First-principles data

Compound, Space group, System, Functional, Aluminum-27 nuclear quadrupole coupling eQV_zz/h [MHz], Site spin magnetisation (Voronoi-cell integration) [electrons]
wurtzite AlN, P63mc, "Li on Al's site next to a vacancy of N, charge +2, spin 1/2, about Cs symmetry, nucleus: Al with 4 N at 1.86 to 1.90 Å, 1.9 Å from the atom with the most spin, mean of 2 alike", PBEsol on HSE06 geometries, 4.63, -0.001